{"formula": "Al2PAs", "sg": "P-6m2", "case": "(11-20) surface, 9.1 Å film", "xc": "r2SCAN", "E_vac − E_CBM [eV]": 3.9}
{"formula": "Cu1 Mg1 P1(112̄0) slab", "sg": "P6₃mc", "case": "7.9 Å thick", "xc": "r2SCAN", "E_vac − E_CBM [eV]": 2.9}
{"formula": "Cs1 Se3 Sn1(100) slab", "sg": "P1̄", "case": "5.9 Å thick", "xc": "PBEsol", "E_vac − E_CBM [eV]": 3.4}
{"formula": "orthorhombic BiVO₄(010) slab", "case": "5.9 Å thick", "xc": "HSE06", "E_vac − E_CBM [eV]": 4.2}
{"formula": "KPbP", "sg": "P63mc", "case": "(11-20) surface, 8.3 Å film", "xc": "HSE06", "E_vac − E_CBM [eV]": 2.4}
{"formula": "Rb2 Sn1 Te4 Zn2(010) slab", "sg": "C2/m", "case": "6.7 Å thick", "xc": "PBEsol", "E_vac − E_CBM [eV]": 2.1}
{"formula": "Br1 Cl1 H1 Tl1(010) slab", "sg": "Cm", "case": "12.5 Å thick", "xc": "PBEsol", "E_vac − E_CBM [eV]": 2.6}
{"formula": "Ge1 Hf1 O4(100) slab", "sg": "P4̄2₁m", "case": "4.6 Å thick", "xc": "PBEsol", "E_vac − E_CBM [eV]": 5.0}
{"formula": "Cl1 Hf1 Se2 Tl1(001) slab", "sg": "P2₁/m", "case": "8.5 Å thick", "xc": "r2SCAN+rVV10", "E_vac − E_CBM [eV]": 4.4}
{"formula": "La2 Sb1 Te3(100) slab", "sg": "P4/nmm", "case": "8.8 Å thick", "xc": "HSE06", "E_vac − E_CBM [eV]": 4.3}
{"formula": "Cd1 I2", "sg": "P3̄m1", "case": "ultrathin sheet, 3 layers thick", "xc": "mBEEF", "E_vac − E_CBM [eV]": 4.0}
{"formula": "BaMgAsH", "sg": "P4/nmm", "case": "(100) surface, 11.0 Å film", "xc": "HSE06", "E_vac − E_CBM [eV]": 2.1}
{"formula": "Cl1 O3 Sc1 Sr2(100) slab", "sg": "P4/nmm", "case": "8.1 Å thick", "xc": "vdW-DF2", "E_vac − E_CBM [eV]": 1.5}
{"formula": "Ge1 Hg1 Rb2 Se4", "case": "(001)-oriented film, ≈14-Å-thick layer with the outermost Se substituted by Te, indices in the ordered crystal's lattice basis", "xc": "HSEsol", "remark": "doubtful: the cells may differ in a second way, such as a distortion that only some of them made, so their differences needn't come from the stated change", "E_vac − E_CBM [eV]": 3.5}
{"formula": "RaS2", "sg": "C2/c", "case": "(010) surface, 4.8 Å film", "xc": "PBEsol", "E_vac − E_CBM [eV]": 3.2}
{"formula": "Mo1 O4 Zn1", "sg": "C2/c", "case": "ultrathin sheet, 2 layers thick", "xc": "vdW-DF2", "E_vac − E_CBM [eV]": 5.3}
{"formula": "Pt1 S6 Sn1 Ti1", "sg": "R3", "case": "ultrathin sheet, 3 layers thick", "xc": "rVV10", "remark": "doubtful", "E_vac − E_CBM [eV]": 5.6}
{"formula": "MnSn4Te5", "sg": "I4", "case": "(110) surface, 20.7 Å film", "xc": "r2SCAN+rVV10", "remark": "not the ground state", "E_vac − E_CBM [eV]": 4.0}
{"formula": "Mo1 O6 Ta1 V1(100) slab", "sg": "P4̄2₁m", "case": "7.1 Å thick", "xc": "HSE06", "E_vac − E_CBM [eV]": 4.9}
{"formula": "F1 Mg2 N1(110) slab", "sg": "I4₁/amd", "case": "8.9 Å thick", "xc": "r2SCAN", "E_vac − E_CBM [eV]": 3.0}
{"formula": "Hg1 Se1", "case": "point defect V_Se× in a sheet, 32-atom simulation cell", "xc": "PBEsol", "remark": "doubtful", "E_vac − E_CBM [eV]": 4.2}
{"formula": "I2 Se2 Zr1", "case": "ultrathin sheet", "xc": "HSE06", "E_vac − E_CBM [eV]": 4.2}
{"formula": "NiAs-type MgTe(112̄0) slab", "sg": "P6₃/mmc", "case": "8.4 Å thick", "xc": "revTPSS", "E_vac − E_CBM [eV]": 3.8}
{"formula": "La1 Li2 Na1 P2(112̄0) slab", "sg": "P3̄m1", "case": "10.7 Å thick", "xc": "r2SCAN", "E_vac − E_CBM [eV]": 2.6}
{"formula": "Nb2Mo2O11", "sg": "R-3m", "case": "sheet, 2 layers", "xc": "rVV10", "E_vac − E_CBM [eV]": 6.5}
{"formula": "Cd1 Se1(100) slab", "sg": "Pmmn", "case": "6.5 Å thick", "xc": "r2SCAN", "E_vac − E_CBM [eV]": 4.2, "experimental value": "Cd1 Se1 (hexagonal, P63mc): electron affinity 4.95 eV"}
{"formula": "Br6 Rb2 Re1(111) slab", "sg": "Fm3̄m", "case": "12.1 Å thick", "xc": "r2SCAN", "remark": "not the ground state", "E_vac − E_CBM [eV]": 4.0}
{"formula": "Ge2 Se2 Sn1 Te1(100) slab", "sg": "Cmc2₁", "case": "8.7 Å thick", "xc": "PBEsol", "E_vac − E_CBM [eV]": 3.8}
{"formula": "Ca1 H1 P1 Zn1(112̄0) slab", "sg": "R3̄m", "case": "9.9 Å thick", "xc": "HSE06", "E_vac − E_CBM [eV]": 2.6}
{"formula": "Pb3 Se4 Sn1", "case": "(110)-oriented film, ~12 Å thick ({100} of the parent cubic lattice)", "xc": "r2SCAN", "E_vac − E_CBM [eV]": 3.2}
{"formula": "PbMn2Cl6", "sg": "P-31m", "case": "(11-20) surface, 12.9 Å film", "xc": "HISS", "E_vac − E_CBM [eV]": 3.1}
{"formula": "Na4AgCl5", "sg": "R-3m", "case": "(11-20) surface, 7.9 Å film", "xc": "r2SCAN", "E_vac − E_CBM [eV]": 2.2}